Computed values

WMoO$_{6}$ (Pm, monoclinic) was studied in rVV10, where its a equals 3.876 Å, its lattice parameter b equals 3.746 Å and its c-axis lattice parameter equals 7.290 Å. an InAlP$_{2}$(11$\bar{2}$0) slab (P3m1, trigonal) (slab thickness = 4.0 Å) was studied in hybrid DFT (HSE06), where its ionization potential equals 6.25 eV. Within DFT (PBE), a NaGeNO(100) slab (Pca2$_{1}$, orthorhombic) (slab thickness = 8.4 Å) is found to have an EA of 3.26 eV. Within HSE06@PBE, a CuPt-ordered Ga$_{2}$PAs(11$\bar{2}$0) slab (R3m, rhombohedral) (slab thickness = 9.7 Å) is found to have a calculated direct gap E$_{g}$,dir of 1.867 eV. In experiments on GaP0.5As0.5 (alloy, F-43m), the smallest direct gap is 2.04 eV (polycrystal, 1e+17 carriers per cm³, 300 K, electroreflectance). H on the C site in Nb$_{4}$CN$_{3}$ (Cmm2, orthorhombic) (1 of 4 replaced) was studied in DFT-LDA, where its energy of substitution equals 1.67 eV. a B$_{2}$NP(11$\bar{2}$0) slab (R3m, rhombohedral) (slab thickness = 8.7 Å) was studied in DFT (PBE), where its ionization potential equals 4.83 eV. Al$_{2}$PAs (R3m, rhombohedral) was studied in PW91, where its calculated VBM–CBM gap equals 1.39 eV. A thin film exposing the (001) face of Ag (~12 Å thick, outermost Ag replaced by Cu) was studied in DFT-LDA, where its average nearest-neighbor distance ⟨d$_{NN}$⟩ equals 2.666 Å, its geometric thickness (center to center of the outermost atoms) equals 9.337 Å and its distance from a substituent to the closest unsubstituted atom of the slab equals 2.584 Å. Within r2SCAN+rVV10, MgCd$_{2}$Zn$_{2}$Te$_{5}$ (Cm, monoclinic) is found to have a calculated width of the largest electronic gap close to E$_{F}$ of 1.305 eV and a calculated E$_{gap}$ (HOMO-LUMO) of 1.305 eV. In$_{3}$Al$_{2}$As$_{4}$Sb (Cm, monoclinic) was studied in DFT (PBEsol), where its lowest zone-center optical phonon frequency (negative if imaginary) equals 46.57 cm-1. Within DFT (PBE), K on the Ba site (site 1 of 2) in Ba$_{3}$HfZr$_{2}$O$_{9}$ (P4/mmm, tetragonal) (1 of 6 replaced) is found to have an energy of substitution of 3.98 eV. Within rVV10, a nanosheet of PbZnO$_{2}$ (P4mm, tetragonal) (2-layer stack) is found to have a CBM effective mass of 0.37 m0.